{"compound": "Al2 B1 Ca2 Ru2", "space_group": "I4/mmm", "method": "RPA on RPBE's orbitals, for r2SCAN's lowest face", "RPA surface energy [J/m^2]": 0.63}
{"compound": "Ca2 In1 N1 Tl3", "space_group": "R3m", "method": "RPA on RPBE's orbitals, for r2SCAN's lowest face", "RPA surface energy [J/m^2]": 0.52}
{"compound": "zinc blende beryllium selenide", "space_group": "F-43m", "method": "RPA on RPBE's orbitals, for r2SCAN+rVV10's lowest face", "RPA surface energy [J/m^2]": 0.70}
{"compound": "MgBe2N2", "space_group": "P-3m1", "method": "RPA on RPBE's orbitals, for r2SCAN's lowest face", "RPA surface energy [J/m^2]": 1.26}
{"compound": "In1 Mg2 N1", "space_group": "P63/mmc", "method": "RPA on RPBE's orbitals, for r2SCAN+rVV10's lowest face", "RPA surface energy [J/m^2]": 0.79}
{"compound": "Al4 Cu1 Na2 Si2", "space_group": "I4/mmm", "method": "RPA on RPBE's orbitals, for r2SCAN's lowest face", "RPA surface energy [J/m^2]": 0.32}
{"compound": "F2 Sr2 Te1", "space_group": "I4/mmm", "method": "RPA on RPBE's orbitals, for r2SCAN's lowest face", "RPA surface energy [J/m^2]": 0.54}
{"compound": "aluminum diboride", "space_group": "P6/mmm", "method": "RPA on RPBE's orbitals, for r2SCAN's lowest face", "RPA surface energy [J/m^2]": 1.18}
{"compound": "Sc3GaB4", "space_group": "P-6m2", "method": "RPA on RPBE's orbitals, for r2SCAN's lowest face", "RPA surface energy [J/m^2]": 1.71}
{"compound": "N4 Ta1 Ti3", "space_group": "Pm-3m", "method": "RPA on RPBE's orbitals, for r2SCAN+rVV10's lowest face", "RPA surface energy [J/m^2]": 1.78}
{"compound": "silver aluminum sulfide", "space_group": "P-4m2", "method": "RPA on RPBE's orbitals, for r2SCAN+rVV10's lowest face", "RPA surface energy [J/m^2]": 0.62}
{"compound": "Al1 Fe3 Si2", "space_group": "P4/mmm", "method": "RPA on RPBE's orbitals, for r2SCAN's lowest face", "RPA surface energy [J/m^2]": 2.25}
{"compound": "BaHf2N3", "space_group": "P-3m1", "method": "RPA on RPBE's orbitals, for r2SCAN's lowest face", "RPA surface energy [J/m^2]": 0.90}
{"compound": "Ti2BN", "space_group": "P63/mmc", "method": "RPA on RPBE's orbitals, for r2SCAN's lowest face", "RPA surface energy [J/m^2]": 2.70}
{"compound": "Hf1 Zn1", "space_group": "Pm-3m", "method": "RPA on RPBE's orbitals, for r2SCAN's lowest face", "RPA surface energy [J/m^2]": 2.05}
{"compound": "Ge2 Hf2 Sb1 Te1", "space_group": "P4mm", "method": "RPA on RPBE's orbitals, for r2SCAN's lowest face", "RPA surface energy [J/m^2]": 0.68}
{"compound": "C4 Ti3 W1", "space_group": "Pm-3m", "method": "RPA on RPBE's orbitals, for r2SCAN's lowest face", "RPA surface energy [J/m^2]": 1.87}
{"compound": "Ni2 Ru1 Ta1", "space_group": "P4/mmm", "method": "RPA on RPBE's orbitals, for PBEsol's lowest face", "RPA surface energy [J/m^2]": 2.81}
{"compound": "B3 C1 Hg1 K2 N2", "space_group": "C2", "method": "RPA on RPBE's orbitals, for r2SCAN+rVV10's lowest face", "RPA surface energy [J/m^2]": 0.29}
{"compound": "Mg2PtGa", "space_group": "P63/mmc", "method": "RPA on RPBE's orbitals, for r2SCAN's lowest face", "RPA surface energy [J/m^2]": 1.00}
{"compound": "C2 Nb1 Sc1", "space_group": "R-3m", "method": "RPA on RPBE's orbitals, for r2SCAN+rVV10's lowest face", "RPA surface energy [J/m^2]": 1.80}
{"compound": "Ba1 Nb1 O3", "space_group": "Cmcm", "method": "RPA on RPBE's orbitals, for r2SCAN+rVV10's lowest face", "RPA surface energy [J/m^2]": 0.59}
{"compound": "Al1 Re2", "space_group": "I4/mmm", "method": "RPA on RPBE's orbitals, for r2SCAN's lowest face", "RPA surface energy [J/m^2]": 3.09}
{"compound": "K2NiF4-type Sr2ZrO4", "method": "RPA on RPBE's orbitals, for r2SCAN's lowest face", "RPA surface energy [J/m^2]": 0.97}